DFT results

compound	space group	system	functional	remark	result
θ-alumina	-	nitrogen incorporated on the oxygen sublattice, in its lowest form at each charge	HSE06	the supercell may bias an open shell's anisotropy; its two charges lie on unlike sites or axes; not checked against measurements	CTL (0/-1) referenced to the valence band edge, cell volume changed hydrostatically by -1.5% 2.677 eV; CTL (0/-1) referenced to the valence band edge, cell volume changed hydrostatically by +1.5% 2.638 eV; (0/-1) charge transition level above the VBM at -2% biaxial strain in the (001) plane 2.672 eV; (0/-1) charge transition level above the VBM at +2% biaxial strain in the (001) plane 2.679 eV; ε(0/-1) − E_VBM under [100] uniaxial stress at -1% strain 2.660 eV; ε(0/-1) − E_VBM under [100] uniaxial stress at +1% strain 2.657 eV
zinc-blende boron phosphide	-	lithium at an interstitial site, charge +1, no free-carrier scattering, 1e20 defects/cm³, 300 K, relaxation-time approximation	r2SCAN + T-matrix and Boltzmann transport	this method missed its lab check on dopants that give free carriers	phonon frequency at 50% thermal conductivity accumulation 4.8 THz; phonon MFP at 50% thermal conductivity accumulation 720 nm
substitutional B at the Sc site 2.6 Å below the Al/Sc-terminated Al3Sc(111) surface	-	B relaxes off the site	r2SCAN+rVV10 on rescaled rev-vdW-DF2 geometries	the same calculation in rev-vdW-DF2 missed its lab check on pure metals	ΔE for host + BH3(g) → host with B in place of one Sc + 3/2 H2(g) + Sc(s) 2.65 eV; segregation energy relative to the equivalent site 4.9 Å below the surface (negative if this site is favored) -0.48 eV
reaction RhCp(CO)2(g) + 5 O2(g) → Rh(s) + 5 CO2(g) + 2 CO(g) + 5/2 H2(g)	-	-	optB88-vdW//rev-vdW-DF2	this method missed its lab check, putting depositions too far uphill	reaction energy from total electronic energies -19.20 eV; thermodynamic driving force as ΔG of reaction at 200 °C, each gas at 1 bar -21.52 eV; thermodynamic driving force as ΔG of reaction at 300 °C, each gas at 1 bar -21.92 eV; thermodynamic driving force as ΔG of reaction at 400 °C, each gas at 1 bar -22.33 eV
diamond cubic silicon	Fd-3m	gold at an interstitial site, charge 0, spin 1/2, about Td symmetry, nucleus: Si with 4 Si at 2.35 to 2.44 Å and 1 Au at 2.77 Å, 2.77 Å from the atom with the most spin, mean of 6 alike	HSE06	this charge is never the stable one; probably depends on the cell's size	spin density integrated over the atom's Voronoi cell 0.013 electrons; integrated s spin density inside the atomic PAW sphere 0.002 electrons; d-orbital spin population in the atom's PAW sphere 0.002 electrons
gas-phase dissociative ionization e⁻ + SnCl3(StBu) → SnCl2(StBu)⁺ + Cl + 2 e⁻	-	-	PBE0-D3(BJ)//ωB97X-D3(BJ)	not checked against measurements	thermochemical threshold E_th(0 K) 11.09 eV
unmodified gold (111)	-	ordered monolayer of the alkyne C10H18 (R-C≡CH → RCC* + ½ H2, R = octyl), 5.49 molecules per nm², 2 per cell	rev-vdW-DF2	without the herringbone reconstruction	number of gauche defects in the chains 0 per cell; mean number of adsorbate–substrate bonds 2.5 per molecule; mean bond length between adsorbate C and surface Au 2.24 Å
low-k organosilicate glass (SiCOH) with a 1:1 CH3:Si ratio (Si22C22O33H66 supercell)	-	one triplet O2 molecule	rev-vdW-DF2 on r2SCAN+rVV10 geometries	not checked against measurements; the glass is a bond-switching model; the search can miss sites where the gas takes an electron or reacts	incorporation energy at the lowest-energy site (relative to the isolated gas species, negative if bound, median of 5 supercells) -0.19 eV
low-density a-InGaZnO4 (5.53 g/cm³) with interstitial H	-	168-atom sample no. 3	r2SCAN + transition-state theory	a learned potential made the glass; the activation energy is too high, to judge by measurements	E_a(D) of the defect (q = +1, 100–400 °C) 1.27 eV; log10 of the pre-exponential factor of the diffusion coefficient in cm²/s, q = +1, from 100 to 400 °C -2.4
aluminum interstitial in amorphous Ir45Ta55	-	relaxed from the largest voids, mean over sites	RPBE on r2SCAN geometries	not checked against measurements; a learned potential made the glass	solution energy with respect to elemental bulk Al -0.49 eV; insertion energy at the transition state of the easiest hop, with respect to bulk Al 0.89 eV
neutral Rb atom interacting with a neutral Y atom in vacuum	-	lowest electronic state found, spin-unrestricted	scalar-relativistic MP2	unlike r2SCAN's	number of unpaired electrons (n_α − n_β) at r = 0.3 Å 2; number of unpaired electrons (n_α − n_β) at r = 0.9 Å 0.00; number of unpaired electrons (n_α − n_β) at r = 1.2 Å 2; number of unpaired electrons (n_α − n_β) at r = 1.3 Å 2; number of unpaired electrons (n_α − n_β) at r = 1.4 Å 2; number of unpaired electrons (n_α − n_β) at r = 1.5 Å 2
hydroxylated monoclinic ZrO2(-111) with 4.5 bridging OH nm⁻²	-	reaction aniline → NHPh* + H* (by N-H scission), 1.33 nm² cell	r2SCAN+rVV10	-	H-O distance of the bond formed in the reaction, in the product geometry 1.01 Å; N-Zr distance of the bond formed in the reaction, in the product geometry 2.25 Å
a-HfO2 slab with 6.7 surface OH per nm²	-	HfCl4 adsorbed on a full inhibitor layer of aniline (bound by aniline + OH* → C6H6N* + H2O; 4.2 per nm²), 1.19 nm² cell	transition-state theory on HSE06-D3(BJ)//r2SCAN+rVV10	not checked against measurements; one patch of a glass that a learned potential made; with estimated vibrations	Arrhenius activation energy of molecular desorption at 250 °C 0.71 eV; log10 of the rate constant for non-dissociative desorption in s⁻¹ at 150 °C 10.6; log10 of the rate constant for non-dissociative desorption in s⁻¹ at 250 °C 12.2
β-Si3N4(0001) surface terminated with 6.0 OH nm⁻² and 6.0 NH nm⁻²	-	reaction O-H* + Ru(tmm)(CO)3 → O-Ru(CO)3(tmm·H)* (Ru(tmm)(CO)3 = tricarbonyl(trimethylenemethane)ruthenium) at a full inhibitor layer of bis(dimethylamino)dimethylsilane (bound by SiMe2(NMe2)2 + H* → SiC4H12N* + C2H7N; 2.0 per nm²), less one molecule per cell,, 1.50 nm² cell, gas at 10 Pa	transition-state theory on optB88-vdW//r2SCAN+rVV10	not checked against measurements; the slab has a lower form; with estimated vibrations	Arrhenius activation energy E_a with the adsorbed state as initial state, T = 250 °C 1.31 eV; log10 of the rate constant from the adsorbed state in s⁻¹ at 250 °C -0.2; lg(k_rev/s⁻¹), T = 250 °C 2.6; log10(forward TOF / s⁻¹) at 250 °C, without the back reaction -5.8
Si-terminated NiSi2(111): SiI2OC(CH3)(CHC(CH3)(O))* -> SiIOC(CH3)(CHC(CH3)(O))* + I*	-	-	harmonic transition-state theory on RPBE//rev-vdW-DF2	-	base-10 logarithm of the forward reaction rate constant in s⁻¹ at 200 °C 6.4; base-10 logarithm of the forward reaction rate constant in s⁻¹ at 300 °C 7.5; base-10 logarithm of the forward reaction rate constant in s⁻¹ at 400 °C 8.3; log₁₀(k_−1/s⁻¹), reverse step, per site with θ = 1 for each reacting adsorbate, T = 300 °C 5.0
TiN(001)/m-HfO2(010)/TiN(001) stack with 3.7 extra O atoms per nm²	-	N atom (bonded to 4 Ti at 1.98 to 2.19 Å and 1 La at 2.50 Å; bonded to the added La; in the electrode's outer plane) at La on Ti's site (0.5 Å outside the electrode's outer plane) in a stack	LAK ΔSCF on r2SCAN geometries	atoms' shifts narrowly missed their lab check; one small model of the interface	N 1s BE shift vs. the same atom without the defect -0.55 eV
Lu3BC3	Cmcm	r2SCAN structure, axes a < b < c	r2SCAN + spin-orbit coupling	-	resistivity–mean free path product for transport along a, constant-λ approximation 54.9 ×10⁻¹⁶ Ω m²; ρ₀λ product along b (constant mean free path approximation) 54.5 ×10⁻¹⁶ Ω m²; ρ₀λ product along c (constant mean free path approximation) 53.5 ×10⁻¹⁶ Ω m²; ρ·λ (constant-MFP model, with ρ taken as 3/Tr σ) 54.3 ×10⁻¹⁶ Ω m²
aluminum interstitial in amorphous AlN	-	charge 0, mean over cells' lowest sites	PBEsol on r2SCAN geometries	not checked against measurements; a learned potential made the glass; charge or spin leaves the guest in some cells; an electronic state is unsure	solution energy with respect to elemental bulk Al 0.79 eV; solution energy referenced to the isolated Al atom -3.01 eV
W5Si3 (pentatungsten trisilicide)	I4/mcm	C substituting for Si in an off-center position, the 8h Si site	r2SCAN	not checked against measurements	E_f − E_f,min for C sites, W-rich limit bounded by zero native defect formation energy 0.00 eV; E_f − E_f,min for C sites, Si-rich limit bounded by zero native defect formation energy 0.76 eV; ΔE_f relative to the most stable C site (midpoint chemical potentials) 0.00 eV
intermediate of the gas-phase ligand exchange ScCp2Cl + BH3 → ScHCp2 + BH2Cl	-	singlet, with both the old and the new bonds	ωB97X-D3(BJ)	-	S_rel (298 K, 1 bar, separated reactants as zero) -161.7 J/(mol K); r_Sc–B (extra reactant–reactant bond) 2.71 Å; order of the additional scandium-boron bond between the two reacting species from Mayer analysis 0.18; sum of Hirshfeld atomic charges Σq over the fragment from reactant 1 0.26 e
monolayer MoS2 capped with amorphous HfO2	-	O atom (bonded to 1 H at 0.97 Å and 2 Hf at 2.10 to 2.17 Å; bonded to the added H; 1.1 Å into the amorphous HfO2 from the interface) at interstitial H (charge +1; 0.2 Å into the amorphous HfO2 from the interface) in a stack	r2SCAN ΔSCF on HSE06+D3(BJ) geometries	atoms' shifts narrowly missed their lab check; one small model of the interface	O 1s CLS vs. mean BE inside defect-free a-HfO2 1.62 eV
amorphous In-Ga-Zn oxide (In:Ga:Zn = 2:1:2)	-	O atom (neighbours In at 2.13 Å (which has 5 O), In at 2.20 Å (6 O), In at 2.22 Å (5 O), In at 2.52 Å (6 O); 2.34 Å from the defect) at an O vacancy (charge +2; the missing O was bonded to 3 In and 1 Zn; nearest metals In at 2.1 Å, Zn at 2.1 Å, In at 2.3 Å, In at 2.7 Å and In at 3.3 Å)	LAK with a full core hole on r2SCAN geometries	such values missed their lab check; a learned potential made the glass	O K-edge absorption onset shift relative to the same atom without the defect -0.23 eV; O K-edge absorption centroid shift relative to the same atom without the defect 0.27 eV
reaction IrH(CO)3* + H* → Ir(CO)3* + H2* on the Al/Ir-terminated IrAl(110) surface	-	-	RPBE//rev-vdW-DF2	only an estimate, as no saddle converged	reaction barrier referenced to the separately adsorbed reactants 1.16 eV
amorphous indium gallium zinc oxide with an atomic ratio of In:Ga:Zn = 3:1:2	-	In atom (neighbours O at 2.04, 2.09, 2.11, 2.17 and 2.23 Å; nearest metal Zn at 2.98 Å), defect-free, quenched sample 7	HSE06 ΔSCF on r2SCAN geometries	not checked against measurements; a learned potential made the glass	core-electron binding energy shift ΔCEBE of In 3d from the In mean in the defect-free film 0.06 eV
bare Mo(110) slab	-	reaction SiMe3(OMe) → C4H11OSi* + H* (by C-H scission; SiMe3(OMe) = methoxytrimethylsilane), 1.12 nm² cell	RPBE//r2SCAN+rVV10	r2SCAN+rVV10 missed its lab check on barriers	barrier height measured from the adsorbed state 0.46 eV; E_TS − E(separated reactants) 0.87 eV
zinc-blende AlAs	F-43m	C on Al's site, charge +1, no free-carrier scattering, 1e20 defects/cm³, 300 K, relaxation-time approximation	HSE06 (partly with r2SCAN force constants) + T-matrix and Boltzmann transport	the same calculation in r2SCAN missed its lab check on dopants that give free carriers; the defect's scattering is probably a little low	phonon frequency at 50% thermal conductivity accumulation 1.7 THz; phonon MFP at 50% thermal conductivity accumulation 490 nm
dissociative electron ionisation of an isolated ZnCl(O2CH) molecule into Zn(O2CH)⁺, atomic chlorine and 2 outgoing electrons	-	-	CCSD(T)//ωB97X-D3(BJ)	not checked against measurements	thermochemical threshold E_th(0 K) 12.70 eV
initially clean (010) facet of α-phase MoO3 with HF adsorbed to a surface density of 0.8 × 10¹⁴ molecules/cm²	-	reaction HF(g) → HF(surface, split or whole), 1.29 nm² cell	r2SCAN+rVV10	not checked against measurements; the slab may be too thin	avg. reaction energy, zero to current coverage -0.31 eV
unmodified tantalum (110)	-	ordered monolayer of the carboxylic acid C19H38O2 (R-COOH → RCOO* + ½ H2, R = octadecyl), 4.35 molecules per nm², 1 per cell	BEEF-vdW on rev-vdW-DF2 geometries	this kind of calculation missed its lab check; such changes were mostly too negative; a carboxylate has bent over, and binds through its carbon too	work function change upon coating -1.51 eV
otherwise hydrogen-covered 4H-SiC(000-1)	-	reaction C2H4(g) → C2H4* (addition to dangling bonds; one C atom bonds to each site) at two neighbouring top atoms (bare C and bare C), 0.98 nm² cell	RPBE//r2SCAN+rVV10	r2SCAN+rVV10 missed its lab check on barriers; a spin crossing wasn't calculated; its electronic state is in doubt	saddle-point energy relative to the separated reactants 0.33 eV; energy barrier of the reverse step 3.19 eV
amorphous indium gallium zinc oxide with an atomic ratio of In:Ga:Zn = 3:2:1	-	nearest metal to an H on metal at interstitial H (charge -1)	r2SCAN ΔSCF	not checked against measurements; a learned potential made the glass; without the cell's charged background, about 0.2 eV higher per unit of positive charge; some sites aren't minima in HSE06; most sites probably have a lower form	mean shift in In 3d core-electron binding energy (ΔCEBE) across 4 sites where the atom is indium, measured from that element's average in the defect-free film -0.28 eV; lowest In 3d binding energy shift among 4 In sites with respect to the In average in the defect-free film -0.44 eV; In 3d core-level shift (CLS) from the mean In 3d BE of the defect-free film, maximum across the 4 sites that are In 0.05 eV
aqueous C10H12N2O8⁴⁻	-	singlet; ligand, in any protonation state: ethylenediaminetetraacetate	B3LYP-D4/C-PCM with no outer waters	-	max. harmonic vib. freq. 3096 cm⁻¹